At the DFT (PBEsol) level, MgCu2SnSSe3 (space group Cm, #8) shows a VRH shear modulus G of 21.33 GPa, an E_Hill of 57.55 GPa, a Poisson's ratio ν_H in the Hill approximation of 0.349, a polycrystalline longitudinal sound velocity of 4.321 km/s, a polycrystalline transverse sound velocity of 2.080 km/s and an elastic Debye temperature θ_D of 245.9 K. At the r2SCAN meta-GGA level, TiMo2Al9 (space group Fmmm, #69) shows a DOS near E_F (about ±0.4 eV) of 0.343 states/eV per atom. According to HSE06 hybrid DFT, SnGe2C (space group R3m, #160) (+2% biaxial strain in the (0001) plane) has a calculated band-gap energy of 0.00 eV. At the MACE-MPA-0 (machine-learned potential) level, gold(III) phosphate (space group I-4, #82) (remark: without LO-TO splitting) shows a highest phonon wavenumber at q = 0 (without LO–TO splitting) of 894 1/cm.